Compound, Space group, Case, Theory, Remark, Result
Ti2CN, "I4_1/amd, #141", "titanium-vacancy-assisted migration of titanium-site tantalum, an ordered alloy", DFT (r2SCAN), not checked against measurements, solute-vacancy binding energy (positive if they attract) 0.26 eV
α-cristobalite SiO2(101) slab bearing 4.9 single silanols (≡Si-OH) per square nanometer of surface, -, "band of the Si-O stretch of OH bonded to Si (mixed with the bend of OH bonded to Si; motion of the slab's own bonds; the higher in wavenumber of 2 such; 4 modes per cell) at the reacting site after the step O-H* + Si(nPr)(OMe)3 → O-Si(nPr)(OMe)2* + MeOH, 1.6 nm² cell", r²SCAN+rVV10, the product may have lower forms, mean length of the stretching bonds 1.619 Å; Cartesian force constant between the bond's two atoms (along the bond) 27.8 eV/Å²; share of the named motion in the band 54 %
reaction [Ce(H3SiO4)(H2O)7]³⁺ + H3SiO4⁻ ⇌ [Ce(H3SiO4)2(H2O)6]²⁺ + H2O in aqueous solution, -, "ligand, in any protonation state: silicate", PBE0-D3(BJ)/SMD//B3LYP-D4 with 12 explicit outer waters, the same calculation in ωB97M-V/SMD missed its lab check; the method's mean absolute error on like measurements is 3.3 log units, log10 of the binding constant at 25 °C 9.8
"splitting of surface-bound CH3CHCH3 into surface-bound CH3CCH3 and one hydrogen adatom on the nickel/silicon-terminated (010) face of NiSi (b the shortest axis, c the longest)", -, -, RPBE//rev-vdW-DF2, not checked against measurements, reaction energy (each species adsorbed separately) 0.17 eV
"bond-breaking step CCHCHCHCHC* → CCHCHCHCC* + H* on nitrogen-precovered iridium (111), 3.9 N nm⁻²", -, 1.03 nm² cell, r²SCAN+rVV10//rev-vdW-DF2, "not checked against measurements; the layer rearranges into a higher form than its reference, and a lower one may exist", reaction energy (each species adsorbed separately) 0.56 eV
unsupported (010) nanosheet comprising 6 cationic layers of orthorhombic Pca21-HfO2, -, "polar axis c, 2×1 cell, bare, doped with 2 Gd for Hf and 1 O vacancy per 53 Å² cell, dopants in the outermost cation layer at the face with the higher vacuum level before doping", r²SCAN+rVV10, not checked against measurements, solution energy (taking up bixbyite Gd2O3 and giving off monoclinic HfO2) -0.289 eV per Gd; change on doping in the vacuum-level step (face with the higher vacuum level before doping minus face with the lower vacuum level before doping) -1.89 eV
(111)-cut slab of r-phase (R3) HfO2 with 5 cationic layers and vacuum on both sides, -, "indexed on a 5.1 × 5.1 × 5.1 Å cell, with 2 × (O replaced by 2 F) on each face per 44 Å² cell, faces named by its polarization as cut", r²SCAN+rVV10, "not checked against measurements; the film left that phase as it relaxed, and what it became depends on the search", excess stress per face along the cell's 7.13 Å edge (positive if tensile) -3.82 N/m; excess stress per face perpendicular to the cell's 7.13 Å edge (positive if tensile) 3.14 N/m; magnitude of the shear excess stress per face along the cell's 7.13 Å edge 3.28 N/m
non-crystalline In–Ga–Zn oxide with [In]:[Ga]:[Zn] = 4:1:1, -, "O atom (neighbours In at 2.03 Å (which has 5 O), In at 2.12 Å (5 O), In at 2.17 Å (5 O); 2.7 Å from the defect) at an O vacancy (charge 0; the missing O was bonded to 3 In; nearest metals In at 1.7 Å, In at 2.1 Å, In at 2.5 Å, In at 3.1 Å and In at 3.1 Å), 1 eV broadening, energy scale calibrated to ZnO's measured peak", LAK with a full core hole on r²SCAN geometries, such values missed their lab check; a learned potential made the glass; it may ionize in a larger cell, onset of the O K-edge absorption (where the cross-section reaches 0.25 Mb) 530.87 eV; centroid of the O K-edge absorption (over 528 to 548 eV) 538.32 eV; peak energy of the O K-edge absorption (1st of 4 peaks) 532.6 eV; peak energy of the O K-edge absorption (2nd of 4 peaks) 535.9 eV; peak energy of the O K-edge absorption (3rd of 4 peaks) 538.1 eV; peak energy of the O K-edge absorption (4th of 4 peaks) 545.5 eV
reaction Si2Cl6* → 2 SiCl3* on Si-terminated tetragonal MoSi2(112) precovered with 12.1 F per nm², -, 1.24 nm² cell, harmonic transition-state theory on RPBE//rev-vdW-DF2, "the surface itself rearranges; may include a further rebuilding of the surface; only an estimate, as no saddle converged; may be too fast, as any rise to the separated fragments isn't counted", "log10 of the reaction probability per collision from the gas (300 °C, if the layer doesn't block it) -29.1"
C, "Fd-3m, #227", "substitutional nickel impurity (Ni_{C}), charge +2, no free-carrier scattering, 1e20 defects/cm³", PBEsol (partly with r²SCAN force constants) + T-matrix and Boltzmann transport, "the same calculation in r2SCAN missed its lab check on dopants that give free carriers; from a small supercell, whose images affect the defect strongly", mean phonon-defect scattering rate from the force-constant change alone (4 THz) 0.31 ns⁻¹; mean phonon-defect scattering rate from the force-constant change alone (6 THz) 1.7 ns⁻¹; mean phonon-defect scattering rate from the force-constant change alone (8 THz) 6.9 ns⁻¹; mean phonon-defect scattering rate from the force-constant change alone (12 THz) 220 ns⁻¹; mean phonon-defect scattering rate from the force-constant change alone (16 THz) 120 ns⁻¹; mean phonon-defect scattering rate from the force-constant change alone (24 THz) 96 ns⁻¹
W2C, "P-31m, #162", "solute Fe atoms, rich limits set by the pure elements or spontaneous vacancies, ignoring other compounds", DFT (r2SCAN), this method missed its lab check, "equilibrium activation energy of diffusion by W vacancies, from its most stable site (W-rich) 3.92 eV; equilibrium activation energy of diffusion by W vacancies, from its most stable site (C-rich) 3.88 eV"
3C-SiC, -, "defect pair of boron substituting for carbon and a hydrogen interstitial (B_{C}–H_{i}), 3C polytype, charge +1, spin 1/2, about C2v symmetry, nucleus: Si with 1 H at 1.72 Å, 3 C at 1.84 to 1.89 Å and 1 B at 2.03 Å, 2.03 Å from the atom with the most spin, mean of 2 alike", DD-PBE0 on HSE06 geometries, probably depends on the cell's size; the isotropic part lacks core polarization, isotropic ²⁹Si hyperfine coupling a 11.4 MHz; axial ²⁹Si hyperfine coupling b (A∥ = a + 2b) -0.43 MHz
isolated Ni adatom on Rh(111) under 3% biaxial compressive strain, -, -, r²SCAN+rVV10, not checked against measurements; functionals disagree on its spin; the slab's magnetism may be an artefact, hopping diffusion barrier in the easiest direction 0.183 eV
Nb_i in amorphous Si3N4, -, mean over cells' lowest sites, DD-PBE0 on r²SCAN geometries, not checked against measurements; a learned potential made the glass; the guest binds to a flaw of the glass in some cells, transition level above valence band (+4/+3) 0.79 eV; transition level above valence band (+3/+2) 1.32 eV; transition level above valence band (+2/+1) 2.14 eV; transition level above valence band (+1/0) 2.69 eV
HfZrO4, "Pc, #7", "defect pair of strontium substituting for hafnium and tungsten substituting for hafnium (Sr_{Hf}–W_{Hf}), polar orthorhombic phase, Hf and Zr in alternate (001) planes, charge +1, spin 1/2, about C1 symmetry, nucleus: Zr with 7 O at 2.02 to 2.33 Å, 2.1 Å from the atom with the most spin", PBEsol on HSE06 geometries, this charge is never the stable one; the isotropic part lacks core polarization, axial ⁹¹Zr hyperfine coupling b (A∥ = a + 2b) 0.66 MHz
wurtzite AlN, P63mc, "B on Al's site next to Zr on Al's site, charge -1, spin 1, about Cs symmetry, nucleus: Al with 4 N at 1.87 to 1.90 Å, 5.39 Å from the atom with the most spin, mean of 2 alike", hybrid DFT (HSE06), sensitive to the k-mesh; the isotropic part lacks core polarization, isotropic ²⁷Al hyperfine coupling a 9.07 MHz; axial ²⁷Al hyperfine coupling b (A∥ = a + 2b) 0.62 MHz
"HfO2:Gd (Pca2₁, 6.25% cation-site substitution, 1.56% of O sites vacant for charge balance)", -, "(001) film at 0% biaxial strain, one quasi-random Hf30Gd2O63 cell, lowest unconstrained path found for polarization reversal in 32 formula units", r²SCAN+rVV10, 4f levels left out, volume per cation site (at the transition state) 33.66 Å³; computed band gap (at the transition state) 4.15 eV
"hydroxylated anatase TiO2(001), with 4.7 terminal OH per nm²", -, "surface Ti atom (bonded to 5 O, and to O of the adsorbate; 1.4 Å below the adsorbate-free surface's top heavy atom) beside the adsorbed product of the step O-TiF3* + H2O → O-TiF2(OH)* + HF (earlier: TiF4 binds at O-H and loses F as HF), coverage 0.78 per nm²", r²SCAN ΔSCF on r²SCAN+rVV10 geometries, "its lab check passed, but had no case like this; the real surface's full reconstruction is left out; the product may have lower forms; less sure for a transition metal in a compound", core-level Ti 2p3/2 binding-energy shift (relative to the substrate's own line) -0.07 eV; initial-state part of the Ti 2p3/2 shift (relative to the substrate's own line) -0.19 eV; final-state (screening) part of the Ti 2p3/2 shift (relative to the substrate's own line) 0.12 eV
"Si(100)-(2×1), with one H on each dimer atom, then modified (H replaced by Br: 3.4 per nm²)", -, "recoil ejection of SiBr from the surface, kick along the outward normal to the group SiBr as a whole, which has 3 Si-Si bonds to the surface and whose Si lies 2.07 Å below the highest atom, 1.18 nm² cell at 0 K, one trajectory after a recoil of 19.03 eV", r²SCAN molecular dynamics, -, kinetic energy of the SiBr along the normal (at 72.38 fs) 9.63 eV; kinetic energy of the SiBr along the normal (at 84.34 fs) 8.94 eV; kinetic energy of the SiBr along the normal (at 96.88 fs) 8.45 eV; kinetic energy of the SiBr along the normal (at 109.93 fs) 8.08 eV; kinetic energy of the SiBr along the normal (at 123.13 fs) 7.91 eV
(0001) surface of ruthenium with every fcc hollow occupied by one hydrogen atom, -, "Al atom (in a molecule with no bond to the surface; bonded to 3 C) of intact adsorbed AlEt3, coverage 0.99 per nm²", r²SCAN on r²SCAN+rVV10 geometries, -, Bader charge of Al (ground state) 2.21 e
interstitial H near the interfaces of ZrO2 on an interfacial SiO2 layer on Si(001), -, "2.7 Å into the amorphous SiO2 from interface 3, the second interface of SiO2 with ZrO2, bonded to 1 O at charge +1, bonded to 1 Si at charge -1", DFT (r2SCAN), one site in one model; the same calculation in HSE06 missed its lab check, transition level above valence band of Si (+1/-1) 0.41 eV
amorphous In-Ga-Zn oxide (In:Ga:Zn = 2:1:1), -, "In atom (bonded to 5 O; to 6 O without the defect; 3.84 Å from the defect) at an O vacancy with one H 2.1 Å away (charge -1; as H on metal; the missing O was bonded to 2 In and 1 Ga; the metals nearest to the vacant site are Ga at 1.5 Å, In at 1.7 Å, In at 2.3 Å, Ga at 3.8 Å and In at 3.9 Å)", DFT (r2SCAN), "such values missed their lab check, which had only other elements; a learned potential made the glass; metals trap two of the electrons, and in HSE06 such forms are almost never as stable as charge +1", quadrupole coupling C_Q of ¹¹⁵In 270 MHz; field-gradient asymmetry η 0.26
"(Zn, Hf)-codoped w-GaN with Zn on 16.7% and Hf on 16.7% of cation sites", -, "(0001) film at 0% biaxial strain, one quasi-random Ga32Zn8Hf8N48 cell, uniform polarization reversal through the layered hexagonal structure", r²SCAN+rVV10, -, volume per cation site (at the transition state) 22.97 Å³; c/a ratio (at the transition state) 1.533; computed band gap (at the transition state) 1.74 eV
entrance-channel complex of the protolysis IrCl(CO)3(g) + (CH3)2NNH2(g) → Ir(CH3N(CH3)NH)(CO)3(g) + HCl(g), -, singlet, ωB97M-V//ωB97X-D3(BJ), not checked against measurements, enthalpy at 298 K relative to the separated reactants -37.8 kJ/mol
the reaction Al(CH3CH(CH2)CH3)2(iPr-amd)* → Al(CH3CH(CH2)CH3)(iPr-amd)* + CH3CH(CH2)CH3* on Al/Cu-terminated η2-CuAl(001) (axes b < c < a), -, "iPr-amd: N,N'-diisopropylacetamidinate", harmonic transition-state theory on r²SCAN+rVV10//rev-vdW-DF2, the same calculation in rev-vdW-DF2 missed its lab check on barriers, "log10 of the forward rate constant in s⁻¹ (200 °C) 11.8; log10 of the forward rate constant in s⁻¹ (300 °C) 12.2; log10 of the forward rate constant in s⁻¹ (400 °C) 12.4; log10 of the backward rate constant in s⁻¹ (300 °C, per site at unit coverages) 1.6; log10 of the reaction probability per collision from the gas (300 °C) 0.0"
amorphous Ga-Zn-O with Ga:Zn = 1:2, -, "O atom (bonded to 1 Ga and 2 Zn; 2.82 Å from the defect) at an O vacancy (charge 0; the missing O was bonded to 1 Ga and 2 Zn; nearest metals Zn at 1.6 Å, Zn at 1.6 Å, Ga at 1.6 Å, Zn at 3.3 Å and Zn at 3.4 Å)", DFT (r2SCAN), such values missed their lab check; a learned potential made the glass, quadrupole coupling C_Q of ¹⁷O 4.55 MHz; field-gradient asymmetry η 0.81
amorphous In-Ga-O with In:Ga = 2:1, -, "O atom (bonded to 1 In and 2 Ga; 2.71 Å from the defect) at interstitial H (charge -1; as H on metal; nearest metals Ga at 1.5 Å, In at 2.5 Å, Ga at 2.6 Å, Ga at 3.1 Å and In at 3.4 Å)", HSE06 on r²SCAN geometries, such values missed their lab check; a learned potential made the glass; usually not the lowest form at this charge; includes a lasting rearrangement of the glass, quadrupole coupling C_Q of ¹⁷O 6.17 MHz
lone Mg adatom on TiN(111) with a complete NH adlayer where the next N atoms would sit, -, -, transition-state theory on RPBE with r²SCAN+rVV10's prefactor, the same calculation in r2SCAN+rVV10 missed its lab check on barriers; an idealized termination, rate per path of hopping in the easiest direction (25 °C) 6000 s⁻¹; rate per path of hopping in the easiest direction (100 °C) 400000 s⁻¹; rate per path of hopping in the easiest direction (250 °C) 4.9e+07 s⁻¹; rate per path of hopping in the easiest direction (400 °C) 7e+08 s⁻¹
Ge dangling bond (backed by three O) with Sb in place of the Ge near the interface of GeO2 on Ge(001), -, 3.6 Å into the amorphous GeO2 from interface 2, hybrid DFT (HSE06), one site in one model, "net spin moment (charge state 0) 0.00 μB; length of the Sb atom's shortest bond, to O (charge state 0) 1.930 Å; intrinsic atomic orbital (IAO) charge of the Sb atom (charge state 0) 1.53 e"
the aqueous cleavage of the Si-O bond of Si(SiH3)3-OH (a cluster model of silicon) by water, -, "3 further explicit waters, in pure water, an alternative to the lowest path found, associative path", LC-ωPBE-D3(BJ)/SMD//B3LYP-D4, this method missed its lab check, Gibbs energy barrier at 25 °C (largest rise from the reactants or any minimum reached first) 107.3 kJ/mol
reaction MoF5* → MoF4* + F* on Si-terminated Mo3Si(110) precovered with 14.8 F per nm², -, 1.35 nm² cell, optB88-vdW//rev-vdW-DF2, "the same calculation in rev-vdW-DF2 missed its lab check on clean surfaces' barriers; the layer has a lower arrangement that the search missed; the surface itself rearranges; the layer rearranges into a higher form than its reference, and a lower one may exist; may include a further rebuilding of the surface; only an estimate, as no saddle converged", energy of the transition state relative to the gas-phase reactant 0.74 eV
amorphous HfO2 on monolayer WS2, -, "O vacancy (charge +2; 3.2 Å into the amorphous HfO2 from the interface; nearest its centre are Hf at 2.1 Å, Hf at 2.2 Å and O at 2.2 Å) in a stack", PBEsol on HSE06+D3(BJ) geometries, atoms' shifts narrowly missed their lab check; one small model of the interface, initial-state Hf 4f binding-energy shift caused by the defect (one atom 2.1 Å from the defect's centre) 0.71 eV; initial-state Hf 4f binding-energy shift caused by the defect (one atom 2.2 Å from the defect's centre) 0.75 eV; initial-state O 1s binding-energy shift caused by the defect (one atom 2.2 Å from the defect's centre) 0.88 eV; initial-state O 1s binding-energy shift caused by the defect (one atom 2.4 Å from the defect's centre) 0.83 eV; initial-state O 1s binding-energy shift caused by the defect (one atom 2.5 Å from the defect's centre) 0.67 eV; initial-state Hf 4f binding-energy shift caused by the defect (one atom 2.6 Å from the defect's centre) 0.31 eV